DFT results

Al(CH3)2Cl_ad on the CoAl(110) facet terminated by both Al and Co and already bearing CO at a surface density of 6.6 nm⁻² (0.91 nm² of surface per periodic cell) was studied in rev-vdW-DF2, where its shortest bond from adsorbate Cl to surface Al equals 2.46 Å, its longest Al-C bond length within the adsorbate equals 1.95 Å and its Al-Cl bond length within the adsorbate equals 2.34 Å.